First-principles data

| formula | system | theory | remark | result |
|---|---|---|---|---|
| isolated system of one neutral silicon atom and one neutral rhenium atom | head-on approach along the lowest potential curve found, at the stated c.m. energy | scalar-relativistic LDA | not checked against measurements; lacks spin-orbit coupling, which matters here | distance of closest approach (at 1 eV) 1.659 Å; distance of closest approach (at 3 eV) 1.605 Å; distance of closest approach (at 10 eV) 1.474 Å; distance of closest approach (at 30 eV) 1.282 Å; distance of closest approach (at 100 eV) 1.026 Å |
| isolated system of one neutral zirconium atom and one neutral silver atom | head-on approach along the lowest potential curve found, at the stated c.m. energy | scalar-relativistic Hartree-Fock | not checked against measurements | distance of closest approach (at 1000 eV) 0.687 Å; distance of closest approach (at 3000 eV) 0.4847 Å |
| isolated system of one neutral chlorine atom and one neutral tin atom | head-on approach along the lowest potential curve found, at the stated c.m. energy | scalar-relativistic Hartree-Fock | not checked against measurements | distance of closest approach (at 1 eV) 1.864 Å; distance of closest approach (at 3 eV) 1.782 Å; distance of closest approach (at 10 eV) 1.614 Å; distance of closest approach (at 30 eV) 1.388 Å; distance of closest approach (at 100 eV) 1.085 Å; distance of closest approach (at 300 eV) 0.822 Å |
| an isolated pair of neutral V and Sb atoms | lowest electronic state found, head-on collision, by centre-of-mass energy | scalar-relativistic Hartree-Fock | not checked against measurements | distance of closest approach (at 1 eV) 2.270 Å; distance of closest approach (at 3 eV) 2.063 Å; distance of closest approach (at 10 eV) 1.755 Å; distance of closest approach (at 30 eV) 1.451 Å; distance of closest approach (at 100 eV) 1.141 Å; distance of closest approach (at 300 eV) 0.861 Å |
| isolated system of one neutral xenon atom and one neutral bismuth atom | head-on approach along the lowest potential curve found, at the stated c.m. energy | scalar-relativistic CCSD(T) | not checked against measurements; lacks spin-orbit coupling, which matters here | distance of closest approach (at 1 eV) 2.979 Å; distance of closest approach (at 3 eV) 2.468 Å; distance of closest approach (at 10 eV) 2.050 Å; distance of closest approach (at 30 eV) 1.712 Å; distance of closest approach (at 100 eV) 1.358 Å |
| isolated system of one neutral tungsten atom and one neutral platinum atom | head-on approach along the lowest potential curve found, at the stated c.m. energy | scalar-relativistic Hartree-Fock | not checked against measurements | distance of closest approach (at 300 eV) 1.000 Å; distance of closest approach (at 1000 eV) 0.769 Å; distance of closest approach (at 3000 eV) 0.584 Å |
| isolated system of one neutral gallium atom and one neutral tellurium atom | head-on approach along the lowest potential curve found, at the stated c.m. energy | scalar-relativistic PBE0 | not checked against measurements | distance of closest approach (at 1 eV) 1.862 Å; distance of closest approach (at 3 eV) 1.781 Å; distance of closest approach (at 10 eV) 1.613 Å; distance of closest approach (at 30 eV) 1.391 Å; distance of closest approach (at 100 eV) 1.120 Å; distance of closest approach (at 300 eV) 0.889 Å |
| an isolated pair of neutral F and Cl atoms | lowest electronic state found, head-on collision, by centre-of-mass energy | scalar-relativistic MP2 | not checked against measurements | distance of closest approach (at 1 eV) 1.268 Å; distance of closest approach (at 3 eV) 1.213 Å; distance of closest approach (at 10 eV) 1.096 Å; distance of closest approach (at 30 eV) 0.943 Å; distance of closest approach (at 100 eV) 0.749 Å; distance of closest approach (at 300 eV) 0.563 Å |
| an isolated pair of neutral Ga and Os atoms | lowest electronic state found, head-on collision, by centre-of-mass energy | scalar-relativistic MP2 | not checked against measurements; lacks spin-orbit coupling, which matters here | distance of closest approach (at 3 eV) 1.754 Å; distance of closest approach (at 10 eV) 1.592 Å; distance of closest approach (at 100 eV) 1.118 Å |
| isolated system of one neutral potassium atom and one neutral nickel atom | head-on approach along the lowest potential curve found, at the stated c.m. energy | scalar-relativistic CCSD(T) | not checked against measurements | distance of closest approach (at 10 eV) 1.382 Å; distance of closest approach (at 30 eV) 1.163 Å; distance of closest approach (at 100 eV) 0.905 Å; distance of closest approach (at 300 eV) 0.696 Å; distance of closest approach (at 1000 eV) 0.502 Å; distance of closest approach (at 3000 eV) 0.3348 Å |
| isolated system of one neutral sodium atom and one neutral cesium atom | head-on approach along the lowest potential curve found, at the stated c.m. energy | scalar-relativistic LDA | not checked against measurements | distance of closest approach (at 1 eV) 2.355 Å; distance of closest approach (at 3 eV) 2.058 Å; distance of closest approach (at 10 eV) 1.700 Å; distance of closest approach (at 30 eV) 1.363 Å; distance of closest approach (at 100 eV) 1.016 Å; distance of closest approach (at 300 eV) 0.769 Å |
| isolated system of one neutral boron atom and one neutral titanium atom | head-on approach along the lowest potential curve found, at the stated c.m. energy | scalar-relativistic PBE0 | not checked against measurements | distance of closest approach (at 1000 eV) 0.3064 Å; distance of closest approach (at 3000 eV) 0.1824 Å |
| isolated system of one neutral selenium atom and one neutral tin atom | head-on approach along the lowest potential curve found, at the stated c.m. energy | scalar-relativistic Hartree-Fock | not checked against measurements | distance of closest approach (at 1000 eV) 0.665 Å; distance of closest approach (at 3000 eV) 0.4704 Å |
| isolated system of one neutral krypton atom and one neutral rubidium atom | head-on approach along the lowest potential curve found, at the stated c.m. energy | scalar-relativistic ωB97M-V | not checked against measurements | distance of closest approach (at 1 eV) 2.641 Å; distance of closest approach (at 3 eV) 2.310 Å; distance of closest approach (at 10 eV) 1.933 Å; distance of closest approach (at 30 eV) 1.575 Å; distance of closest approach (at 100 eV) 1.186 Å; distance of closest approach (at 300 eV) 0.885 Å |
| isolated system of one neutral oxygen atom and one neutral cesium atom | head-on approach along the lowest potential curve found, at the stated c.m. energy | scalar-relativistic PBE0 | not checked against measurements | distance of closest approach (at 1000 eV) 0.4766 Å; distance of closest approach (at 3000 eV) 0.3106 Å |
| isolated system of two neutral silicon atoms | head-on approach along the lowest potential curve found, at the stated c.m. energy | scalar-relativistic r2SCAN | not checked against measurements | distance of closest approach (at 1000 eV) 0.392 Å; distance of closest approach (at 3000 eV) 0.2386 Å |
| isolated system of one neutral cadmium atom and one neutral iodine atom | head-on approach along the lowest potential curve found, at the stated c.m. energy | scalar-relativistic MP2 | not checked against measurements; less sure, as one determinant describes the pair poorly | distance of closest approach (at 300 eV) 0.995 Å |
| isolated system of one neutral oxygen atom and one neutral lanthanum atom | head-on approach along the lowest potential curve found, at the stated c.m. energy | scalar-relativistic PBE0 | not checked against measurements | distance of closest approach (at 1 eV) 1.338 Å; distance of closest approach (at 3 eV) 1.307 Å; distance of closest approach (at 10 eV) 1.228 Å; distance of closest approach (at 30 eV) 1.099 Å; distance of closest approach (at 100 eV) 0.909 Å; distance of closest approach (at 300 eV) 0.699 Å |
| isolated system of one neutral titanium atom and one neutral silver atom | head-on approach along the lowest potential curve found, at the stated c.m. energy | scalar-relativistic CCSD(T) | not checked against measurements | distance of closest approach (at 1000 eV) 0.599 Å; distance of closest approach (at 3000 eV) 0.4127 Å |